* Mg₇Sn(100) (I4/mmm), 6.7 Å thick film: PBEsol work function Φ 3.7 eV
* Nb₃W₄Mo₄, film with its surfaces parallel to the (100) planes, thickness ≈ 14 Å, indices referred to the ordered cell, Co substituted for the outermost W: PBEsol work function Φ 4.6 eV
* LaPb(001) (I4₁/amd), 11.0 Å thick film: PBEsol work function Φ 3.0 eV
* Ag7Zn2Ga2 (Imm2), (010) surface, 5.9 Å film: BLYP work function Φ 3.8 eV
* Pd₂Al(100) (Pnma), 5.4 Å thick film: WC work function Φ 4.3 eV
* NiNbGe₂(100) (P4/nmm), 11.0 Å thick film: HSE06 (remark: doubtful) work function Φ 4.4 eV
* MgSc₂Sn₂(100) (P4/mbm), 11.1 Å thick film: LDA work function Φ 3.5 eV
* Ti₂FeIn, film with its surfaces parallel to the (110) planes, thickness ≈ 8 Å, indices referred to the ordered cell, Cd substituted for the outermost In: PBEsol work function Φ 4.2 eV
* Ni₃Cu₂Al(0001) (P-3m1), 12.3 Å thick film: r²SCAN work function Φ 4.9 eV
* TiCoSi₄(11-20) (R-3m), 3.6 Å thick film: r²SCAN work function Φ 4.6 eV
* NiAu₅, film with its surfaces parallel to the (100) planes, ~13 Å thick ({100} of the parent tetragonal lattice): rev-vdW-DF2 work function Φ 5.3 eV
* TiAl₂(010) (Pmmn), 5.6 Å thick film: r²SCAN work function Φ 4.0 eV
* Y₂Co₂Ga(100) (Cmmm), 5.6 Å thick film: HSE06 (remark: doubtful) work function Φ 3.4 eV
* Sr2Cu (C2/m), (010) surface, 4.3 Å film: vdW-DF3-opt2 work function Φ 2.8 eV
* HfN, film with its surfaces parallel to the (11-20) planes, slab thickness of about 8 Å: BEEF-vdW work function Φ 3.9 eV
* Zr₃C₂N, film with its surfaces parallel to the (10-10) planes, slab thickness ca. 8 Å, Miller indices {211} in the underlying cubic lattice, Si substitution at the outermost C positions: WC work function Φ 4.3 eV
* LaIrRhAs₂(100) (P4/nmm), 6.5 Å thick film: r2SCAN+D3(BJ)-ATM+SOC work function Φ 3.9 eV
* NbRh, film with its surfaces parallel to the (101) planes, slab thickness of about 11 Å: N12 work function Φ 4.0 eV
* Au₂GeBi₂(010) (P-1), 18.0 Å thick film: PBEsol work function Φ 4.1 eV
* Sc₄Pt₂AuAg(11-20) (R-3m), 4.7 Å thick film: r2SCAN+SOC work function Φ 3.6 eV
* Rh₂Pt(101) (I4/mmm), 10.5 Å thick film: r2SCAN+SOC work function Φ 4.8 eV
* Ca₃PdIn₃Sn₂(10-10) (P-62m), 6.5 Å thick film: BEEF-vdW work function Φ 3.9 eV
* CaNiIn₄(110) (Cmcm), 4.2 Å thick film: HSE06 work function Φ 3.9 eV
* GeBi₂S₂Te₂ (R3m), two-dimensional crystal, thickness of 2 layers: r2SCAN+rVV10 (remark: doubtful) work function Φ 3.9 eV